Calculated properties

Task: estimate the GGA-PBE result for orthorhombic Cd5ZnP2BiAs (Amm2) (ε_biax = -1.5% in the (001) plane) (remark: doubtful).
Answer: electronic DOS in a window of about ±0.2 eV centered on the Fermi energy 0.078 states/eV per atom

Task: estimate the GGA-PBE result for AuIn (Pm-3m).
Answer: electronic DOS in a window of about ±0.2 eV centered on the Fermi energy 0.441 states/eV per atom

Task: estimate the RPBE result for hexagonal Ni4SiGe (P-6m2).
Answer: electronic DOS in a window of about ±0.2 eV centered on the Fermi energy 0.627 states/eV per atom

Task: estimate the GGA-PBEsol result for orthorhombic AuMn2TiO4 (Pmmm).
Answer: electronic DOS in a window of about ±0.2 eV centered on the Fermi energy 0.215 states/eV per atom, spin polarisation in the vicinity of the Fermi level -63.95 % and largest local spin magnetic moment μ_spin 3.904 Bohr magnetons

Q: What does LDA give for cubic perovskite CaRuO3?
A: The electronic DOS in a window of about ±0.2 eV centered on the Fermi energy is 0.712 states/eV per atom, the spin polarisation in the vicinity of the Fermi level is 13.37 % and the largest local spin magnetic moment μ_spin is 0.753 Bohr magnetons.

Q: What does PW91 give for In2GaAs2Sb (I4mm) (remark: doubtful)?
A: The electronic DOS in a window of about ±0.2 eV centered on the Fermi energy is 0.577 states/eV per atom.

Task: estimate the LDA result for bcc Fe (Im-3m).
Answer: electronic DOS in a window of about ±0.2 eV centered on the Fermi energy 0.989 states/eV per atom, average band velocity magnitude at EF 4.132 10⁵ m/s, spin polarisation in the vicinity of the Fermi level 40.77 % and largest local spin magnetic moment μ_spin 2.083 Bohr magnetons
As measured, Fe (Im-3m) has an ordered moment of 2.175 μB (α, for Fe, 300 K, spin moment).

Task: estimate the r²SCAN+rVV10 result for trigonal Ti2CN (P-3m1).
Answer: electronic DOS in a window of about ±0.2 eV centered on the Fermi energy 0.372 states/eV per atom and average band velocity magnitude at EF 4.181 10⁵ m/s

Q: What does GGA-PBE give for rock-salt ZrN (Fm-3m)?
A: The electronic DOS in a window of about ±0.2 eV centered on the Fermi energy is 0.339 states/eV per atom and the average band velocity magnitude at EF is 10.04 10⁵ m/s.

Task: estimate the GGA-PBE result for ZrS2 (Fm-3m) (remark: doubtful).
Answer: electronic DOS in a window of about ±0.2 eV centered on the Fermi energy 0.126 states/eV per atom

Task: estimate the RPBE result for orthorhombic Ti2CuAl (Pmmm).
Answer: electronic DOS in a window of about ±0.2 eV centered on the Fermi energy 0.943 states/eV per atom and average band velocity magnitude at EF 3.185 10⁵ m/s

Task: estimate the GGA-PBE result for W (Fm-3m).
Answer: electronic DOS in a window of about ±0.2 eV centered on the Fermi energy 1.314 states/eV per atom and average band velocity magnitude at EF 4.664 10⁵ m/s